{"formula": "cubic boron arsenide", "sg": "F-43m", "case": "C_As–Va_B center, 0 charge state, C_3v configuration", "xc": "r²SCAN", "remark": "another spin is lower in r2SCAN", "average C–B bond length (3 bonds of the defect C, 64-site supercell, single k-point) [Å]": 1.622, "net integrated spin magnetization [Bohr magnetons]": 2}